Calculated properties

AuSnBi2 in Pmmn / hybrid DFT (HSE06) / density of states within about 0.2 eV of the Fermi level 0.391 states/eV per atom
TlHgCl<sub>3</sub>(010) in No. 62, film 4.3 angstroms in thickness / hybrid DFT (HSE06) / electron affinity 3.44 eV
CaRuRhC<sub>2</sub>(100) in No. 119, film 7.4 angstroms in thickness / hybrid DFT (HSE06) / computed band gap 0.00 eV
Pt3Si in C2/m, Au substituting for Si, 1 in 8 / DFT (PBEsol) / density of states within about 0.4 eV of the Fermi level 0.482 states/eV per atom
hafnium oxide(110) in No. 12, film 8.9 angstroms in thickness / DFT (LDA) / electron affinity 3.15 eV; vs experiment: HfO2 (phase not stated): electron affinity = 2.7 eV
Sr<sub>2</sub>P in No. 166 / vdW-DF3-opt1 (remark: doubtful: it includes the strain energy of another functional's geometry) / formation energy -0.89 eV/atom
Ru<sub>2</sub>CoNi<sub>3</sub>(11-20) in No. 156, film 5.2 angstroms in thickness / hybrid DFT (HSE06) / computed band gap 0.00 eV
laitakarite (Bi<sub>4</sub>Se<sub>3</sub>), point defect Fe<sub>Bi</sub> (3-fold site), 25% Fe-doped / r2SCAN+rVV10 / lattice constant a 3.834 Å / lattice constant c 42.20 Å / mean distance from the doped site to its 3 nearest neighbours 2.510 Å / change in volume per atom -16.37 %
Zr5Fe4Co in P4/mmm, (110) surface, 6.6 Å film / DFT (PBEsol) / surface energy 2.17 J/m2
CaLa<sub>2</sub>CoBi in No. 123 / HSE12 / density of states within about 0.4 eV of the Fermi level 0.411 states/eV per atom
CuIrS2 in P21/m, (100) surface, 11.8 Å film / DFT (PBEsol) / computed smallest direct gap 0.803 eV
Zr<sub>6</sub>AuAg(100) in No. 139, film 11.2 angstroms in thickness / PET-OMat-S (machine-learned potential) / surface energy 1.48 J/m2
ordered AlAs<sub>0.2</sub>P<sub>0.6</sub>Sb<sub>0.2</sub> in No. 8 / hybrid DFT (HSE06) (remark: doubtful: it includes the strain energy of another functional's geometry) / energy of mixing from Al5As4Sb and Al5P4Sb in the Imm2 structure 2.468 meV/atom
tantalum disulfide in No. 166, point defect Ag<sub>Ta</sub>, 1 in every 8 substituted / r2SCAN+D3(BJ) / density of states within about 0.4 eV of the Fermi level 0.447 states/eV per atom
ordered Cd<sub>0.4</sub>Zn<sub>0.6</sub>S<sub>0.2</sub>Se<sub>0.8</sub> in No. 160, point defect In<sub>Cd</sub> (next to 3 S and 1 Se), 1 in every 8 substituted / PBEsol+D3(BJ) (remark: doubtful: it includes the strain energy of another functional's geometry) / substitution energy 1.00 eV
ScHfZr<sub>2</sub>N in No. 10, point defect W<sub>Sc</sub>, 1 in every 6 substituted / hybrid DFT (HSE06) / substitution energy 0.46 eV